Simulation summary

HSE06 predicts that diffusion of the Cl_O-V_O complex in tetragonal HfSiO4 in #141 (path: the lowest for long-range travel, charge +3) (remark: a rival form or path lies close; not checked against measurements) has a migration volume (positive if pressure raises the barrier) of 3.6 Å³, a slope of the migration barrier with tensile biaxial strain in the (001) plane of -35 meV/%, a slope of the migration barrier with tensile strain under uniaxial stress along [100] (minimum over orientations) of -159 meV/% and a slope of the migration barrier with tensile strain under uniaxial stress along [100] (maximum over orientations) of 126 meV/%.

rev-vdW-DF2 predicts that NH3 on Ru(10-15) (supercell area of 1.35 nm²) (remark: the program warned about an electronic state) has a work function (7.4 per nm²) of 2.21 eV and a mean Bader charge per adsorbate (7.4 per nm²) of -0.03 e.

PBEsol on HSE06 geometries gives the (V_Al–V_O) defect complex in θ-Al2O3 (charge +1, spin 1, on the Al site with 4 O at a mean 1.77 Å and the O site with 3 Al at a mean 1.83 Å, about C1 symmetry) a net spin on all the Al atoms of -0.02 electrons and a net spin on all the O atoms of 2.02 electrons.

HSE06 predicts that a Mg_i center in beta-Si3N4 (remark: a lower state may be missing; this method missed its lab check on levels) has a zero phonon line (hole capture at charge +1) of 4.17 eV, a relaxation energy (hole capture at charge +1) of 0.82 eV, a mean phonon energy (hole capture at charge +1) of 75 meV, a lower bound on the Huang Rhys factor (hole capture at charge +1) of 10.9, a classical barrier to nonradiative capture (hole capture at charge +1) of 3.46 eV and an emission peak if radiative (hole capture at charge +1) of 3.36 eV.

ωB97M-V//ωB97X-D3(BJ) gives the gas-phase ion-pair formation e⁻ + CoCp(CO)(PH3) → Co(CO)(PH3)⁺ + Cp⁻ + e⁻ (remark: not checked against measurements) a thermochemical threshold energy at 0 K of 7.33 eV.

ωB97M-V//PBE0-D3(BJ) predicts that the gas-phase reaction TiBr4 + H2O → TiBr3(OH) + HBr (remark: not checked against measurements) has a reaction enthalpy at 298 K of 4.3 kJ/mol, a Gibbs energy of reaction at 298 K and 1 bar of -5 kJ/mol, a Gibbs energy of reaction at 500 K and 1 bar of -13 kJ/mol and a Gibbs energy of reaction at 700 K and 1 bar of -22 kJ/mol.

ωB97M-V//r²SCAN+rVV10 predicts that the reaction Al(HCOO)3* → Al vacancy + Al(HCOO)3(g) at a top Al atom (originally bonded to 4 F and 2 O) on a-AlOF (reconstructed surface, 1.39 nm² cell) (remark: not checked against measurements; a state may be metastable; one site of one small amorphous model) has a desorption energy of the etch product of 5.47 eV.

r²SCAN gives an Ir_i center in 4H-SiC (spin state with total moment 1 μB for defect charge +2 and 0 μB for defect charge +1, metastable form of the defect at charge +2) (remark: one charge is never the lowest (negative U); such barriers missed their lab check, and real ones can be far lower) a classical capture barrier from the configuration-coordinate curves (hole capture at charge +1) of 0.09 eV and a Marcus capture barrier (hole capture at charge +1) of 0.09 eV.